Simulation summary

LDA on r2SCAN+rVV10 geometries run on slab model of the antipolar orthorhombic Pbca ZrO2 (210) surface (free-standing, 8 cation layers), indexed in a 10.1 × 5.3 × 5.1 Å basis, double-sided H2O adsorption, 3 per side per 74 Å² cell (remark: not checked against measurements; sensitive to the arrangement of H) finished: magnitude of the difference between its faces' vacuum levels = 0.01 eV
r2SCAN-D4/SMD//B3LYP-D4 run on SiH3-SiH3 + F⁻ in water, Si-Si bond cleavage (cluster model of silicon), 6 added explicit waters, c(etchant) = 1 mol/L, along the associative path (remark: this method missed its lab check; no saddle was found, so a constrained structure stands in for it) finished: Gibbs energy of the second transition state relative to the separated reactants (Si-Si breaks, 25 °C) = 92.8 kJ/mol, Gibbs energy of the third transition state relative to the separated reactants (Si-O forms, 25 °C) = 91.9 kJ/mol
r2SCAN+rVV10 run on α-cristobalite SiO2(101) with 4.9 single silanols per nm², band of the Hf-O stretch of OH bonded to Hf (mixed with the motion of the slab's own bonds; Hf-O stretch of O bonded to Hf and Si; 2 modes per cell) at the reacting site after the step O-HfI3* + H2O → O-HfI2(OH)* + HI (earlier: HfI4 binds at O-H and loses I as HI), 1.6 nm² cell (remark: the product may have lower forms; less sure, as it couples to atoms that were held) finished: share of the named motion in the band = 44 %
rev-vdW-DF2//r2SCAN+rVV10 run on octafluorocyclobutane adsorbed on bare monoclinic HfO2(001), non-dissociative adsorption, θ = 0.95 nm⁻² (remark: not checked against measurements; the surface is metastable, as it has a lower form; a bond of the surface opens) finished: adsorption energy (negative if bound) = -0.49 eV
harmonic transition-state theory on r2SCAN+rVV10//rev-vdW-DF2 run on the reaction AlH3(N(CH3)3)* → AlH2(N(CH3)3)* + H* on Al/Ni-terminated NiAl(110) precovered with 2.1 PF3 per nm², 0.94 nm² cell (remark: the same calculation in rev-vdW-DF2 missed its lab check on clean surfaces' barriers; may be too fast, as any rise to the separated fragments isn't counted) finished: log10 of the forward rate constant in s⁻¹ (200 °C) = 12.7, log10 of the forward rate constant in s⁻¹ (300 °C) = 12.7, log10 of the forward rate constant in s⁻¹ (400 °C) = 12.7, log10 of the reaction probability per collision from the gas (300 °C, if the layer doesn't block it) = 0.0
HSE06 on r2SCAN geometries run on amorphous Ga-Zn oxide (Ga:Zn = 5:1), Ga atom (bonded to 4 O; 2.66 Å from the defect) (the higher in coupling of 2 such) at an O vacancy with two H 2.7 and 4.2 Å away (charge +2; as one H on metal and a hydroxyl; the missing O was bonded to 3 Ga; the metals nearest to the vacant site are Ga at 2.0 Å, Ga at 2.1 Å, Ga at 2.4 Å, Ga at 2.8 Å and Ga at 3.4 Å) (remark: such values missed their lab check; a learned potential made the glass) finished: quadrupole coupling C_Q of ⁷¹Ga = 35.4 MHz
HISS run on β-Si3N4, (C_Si–V_N) defect complex, N site in a shell of 3 Si, mean radius 1.74 Å, charge states 0 and -1 with net moments of 1 μB and 0 μB respectively, the 0 state being metastable (remark: this method missed its lab check) finished: transition level above valence band (0/-1) = 4.20 eV, transition level below conduction band (0/-1) = 2.43 eV
BEEF-vdW on rev-vdW-DF2 geometries run on alpha-phase Al2O3 with a clean exposed (1-102) plane, ordered monolayer of the carboxylic acid C13H26O2 (R-COOH → RCOO* + H*, R = dodecyl, H* on a surface anion) (remark: not checked against measurements; a small difference, which magnifies errors) finished: reaction energy per added molecule (on going from 2.74 to 4.11 per nm², negative if favourable) = -3.3 eV
r²SCAN run on dangling orbital on indium coordinated by two P and one O in the vicinity of the interface that HfO2 forms with the In-terminated (001) surface of InP, 0.9 Å into the InP from interface 2, the lower cation-terminated (001) face of InP against HfO2, total charge 0, reaction: In• + NH3 → In-NH2 + H (remark: one path at one site in one model; the released atom ends up bonded, not free; only H's modes are counted, with one too many at the saddle; not checked against measurements) finished: zero-point correction to the forward barrier (with hydrogen) = -0.214 eV, zero-point correction to the forward barrier (with deuterium) = -0.151 eV, zero-point correction to the reverse barrier (with hydrogen) = -0.071 eV, zero-point correction to the reverse barrier (with deuterium) = -0.050 eV, zero-point correction to the reaction energy (with hydrogen) = -0.143 eV, zero-point correction to the reaction energy (with deuterium) = -0.101 eV
HSE06 (partly with r2SCAN force constants) + T-matrix and Boltzmann transport run on Ga1 P1, B_i center, 1E20 defects/cc, defect charge +1, free-carrier scattering off (remark: the same calculation in r2SCAN missed its lab check on dopants that give free carriers; the defect's scattering is probably a little low; from a small supercell, whose images affect the defect strongly) finished: reduction of the lattice thermal conductivity at 300 K = 73 %, added thermal resistivity at 300 K = 24 m K/kW
r²SCAN run on 4H-SiC (P63mc, #186), (As_Si–Sc_Si) defect complex, 4H, charge 0, sites Si[4 C, 1.89–1.90 Å] and Si[4 C, 1.88–1.89 Å] finished: Bader charge of Si (one atom 4.0 Å from the defect's centre) = 2.73 e, Bader charge of Si (mean over 2 atoms 4.1 Å from the defect's centre) = 2.74 e, Bader charge of C (one atom 4.4 Å from the defect's centre) = -2.72 e, Bader charge of Si (one atom 4.6 Å from the defect's centre) = 2.74 e
rev-vdW-DF2 run on CH3CHCH* → CH2CHCH* + H* on Al/Cu-terminated η2-CuAl(001) (axes b < c < a) (remark: this method missed its lab check) finished: activation barrier from the adsorbed reactant = 1.09 eV
RPBE run on single adatom of Fe at a step of type A (square microfacet) on Co(0001) (remark: the same calculation in r2SCAN+rVV10 missed its lab check on barriers) finished: hopping barrier on the upper terrace = 0.113 eV, hopping barrier along the step's foot = 0.265 eV, barrier for descending the step by a hop, from its upper edge = 0.688 eV, Ehrlich-Schwoebel barrier by a hop (descent saddle less terrace saddle) = 0.741 eV, barrier for descending the step by exchange, from its upper edge = 0.401 eV, Ehrlich-Schwoebel barrier by exchange (descent saddle less terrace saddle) = 0.455 eV
HSE run on wurtzite AlN (P63mc), Hg on Al's site, charge 0, spin 1/2, about C3v symmetry, nucleus: N with 3 Al at 1.83 to 1.87 Å and 1 Hg at 2.16 Å, 3.54 Å from the atom with the most spin, mean of 3 alike finished: principal ¹⁴N hyperfine value (smallest in size) = -2.32 MHz, principal ¹⁴N hyperfine value (middle in size) = -2.34 MHz, principal ¹⁴N hyperfine value (largest in size) = 7.38 MHz, core-polarization part of the isotropic ¹⁴N hyperfine coupling = -3.08 MHz
harmonic transition-state theory on optB88-vdW//rev-vdW-DF2 run on reaction Ir(C2H4)2(acac)* → Ir(C2H4)2* + acac* on Ir(111) precovered with 15.5 Zn per nm², 1.61 nm² cell, acac: acetylacetonate (remark: the same calculation in rev-vdW-DF2 missed its lab check on clean surfaces' barriers; the barrier may be far too high, as the path may not begin at the reactant's lowest pose; the saddle is mainly another motion than the bond's breaking; may be too fast, as any rise to the separated fragments isn't counted) finished: log10 of the forward rate constant in s⁻¹ (200 °C) = 5.7, log10 of the forward rate constant in s⁻¹ (300 °C) = 6.8, log10 of the forward rate constant in s⁻¹ (400 °C) = 7.6, log10 of the reaction probability per collision from the gas (300 °C) = -2.6
transition-state theory with Eckart tunneling on PBE0-D3(BJ)//ωB97X-D3(BJ) run on protonolysis reaction WO(CH3O)Cl3(g) + CH3OH(g) → WO(CH3O)2Cl2(g) + HCl(g) (remark: the same calculation in ωB97M-V missed its lab check on rates; overstated, as the saddle lies below the reactants) finished: log10 of the rate constant in cm³ molecule⁻¹ s⁻¹ (100 °C, high-pressure limit) = -13.7, log10 of the rate constant in cm³ molecule⁻¹ s⁻¹ (200 °C, high-pressure limit) = -13.9, log10 of the rate constant in cm³ molecule⁻¹ s⁻¹ (300 °C, high-pressure limit) = -14.0, log10 of the rate constant in cm³ molecule⁻¹ s⁻¹ (400 °C, high-pressure limit) = -14.0